Calculated properties

tetragonal MgZnO2 (P4/nmm, #129), under an applied pressure of 8 GPa
functional: DFT-r2SCAN
V/N: 9.1 A^3/atom

tetragonal Cr2CoAl3 (P4/mmm, #123)
functional: HISS
remark: not the ground state; doubtful: it relaxed to a cell whose proportions differ from the given one's by over 8%
V/N: 14.2 A^3/atom

InNiSb (F-43m)
functional: DFT-PBEsol
V/N: 19.7 A^3/atom

L12-ordered NiPt3
functional: DFT-PBEsol
V/N: 14.0 A^3/atom

tetragonal NiPtAl2 (P4/mmm, #123), +1.6% [001] uniaxial strain
functional: DFT-r2SCAN
V/N: 13.2 A^3/atom

cubic Ag3Ga (Pm-3m, #221), -1.6% isotropic strain within the (111) plane
functional: DFT-PBEsol
V/N: 16.1 A^3/atom

hexagonal W2Ru3Pt3 (P-6m2, #187)
functional: DFT-r2SCAN
V/N: 14.6 A^3/atom

tetragonal SrZnSi2N4 (I-4, #82)
functional: PET-MAD-S 1.6 (machine-learned potential)
V/N: 11.8 A^3/atom